We ran r2SCAN+rVV10//rev-vdW-DF2 on the reaction Ru(acac)2(CO)2* + O* → Ru(acac)(CO)2* + CH3C(O)2CHC(CH3)O* on Ru(10-15) (acac: acetylacetonate) (remark: this method puts whole depositions too far uphill) and found that its reaction energy at infinite separation of the adsorbed species is -2.02 eV.
When cyclo[C(CCH2)CHCH(O)CHCHCH]* → cyclo[C(CCH)CHCH(O)CHCHCH]* + H* on Mo(111) is calculated with r2SCAN+rVV10//rev-vdW-DF2 (remark: not checked against measurements), the reaction energy at infinite separation of the adsorbed species is -0.40 eV.